Formula & Symmetry & Case & Method & Remark & Result \\
\hline
CoNi$_{7}$ & Fm$\bar{3}$m, #225 & neutral point defect $\mathrm{V_{Ni}}$ (next to 12 Ni), 32 atoms/cell & DFT (PBEsol) & - & DOS within ~0.4 eV of E$_{F}$ 1.413 states/eV per atom; spin polarization near the Fermi level -68.49 %; net magnetic moment of the simulation cell (spin only) 24.39 Bohr magnetons; maximum local spin moment 1.717 Bohr magnetons \\
Hf2Cu2GeSiBiSb & I212121 & - & DFT (LDA) & - & DOS within ~0.4 eV of E$_{F}$ 0.277 states/eV per atom \\
ScTiCo2 & P4/mmm & (110) surface, 6.3 Å film & DFT (r2SCAN) & doubtful & work function Φ 4.12 eV \\
(100)-oriented CdZnS$_{2}$ surface & Pmn2$_{1}$, #31 & film thickness 7.9 Å & hybrid DFT (HSE06) & - & conduction band minimum below the vacuum level 3.57 eV \\
RbNa2Bi & Fm-3m & (110) surface, 14.1 Å film & DFT (LDA) & - & work function Φ 2.75 eV \\
MnNi3 & I4/mmm & neutral Mn-on-Ni antisite (site 2 of 2), 32-atom cell & DFT (r2SCAN) & not the ground state & maximum local spin moment 3.604 Bohr magnetons \\
HfTaSe$_{2}$Te$_{2}$ & Cm, #8 & - & rVV10 & - & DOS within ~0.2 eV of E$_{F}$ 0.494 states/eV per atom; Voigt–Reuss–Hill shear modulus 22.47 GPa; Hill Young's modulus E$_{H}$ 55.77 GPa; ν$_{H}$ 0.241 \\
Ti4NO & I41md & - & HISS & - & DOS within ~0.4 eV of E$_{F}$ 0.376 states/eV per atom \\